Computed values

monoclinic ZrO$_2$, N–Hf defect pair (N$_{O}$–Hf$_{Zr}$), charge +2, spin 1/2, on the O site with 3 Zr at a mean 2.09 Å, about C1 symmetry, nucleus: Hf with 6 O at 2.06 to 2.25 Å and 1 N at 2.24 Å, part of the defect, 2.24 Å from the atom with the most spin
functional: DD-PBE0 on HSE06 geometries
remark: the isotropic part lacks core polarization
isotropic ¹⁷⁷Hf hyperfine coupling a: -14.8 MHz
axial ¹⁷⁷Hf hyperfine coupling b (A∥ = a + 2b): -0.79 MHz

indium gallium oxide (amorphous, 1 In per 1 Ga), interstitial H (charge -1)
functional: r2SCAN meta-GGA
remark: not checked against measurements; a learned potential made the glass; without the cell's charged background, about 0.2 eV higher per unit of positive charge; with the core hole its sign may differ; some sites include a lasting rearrangement of the glass; most sites probably have a lower form
initial-state O 1s binding-energy shift (averaged over the O within 4 Å of the defect, relative to the same atoms without it, mean over 32 sites): -0.11 eV
initial-state O 1s binding-energy shift (averaged over the O within 4 Å of the defect, relative to the same atoms without it, lowest of 32 sites): -0.30 eV
initial-state O 1s binding-energy shift (averaged over the O within 4 Å of the defect, relative to the same atoms without it, highest of 32 sites): 0.16 eV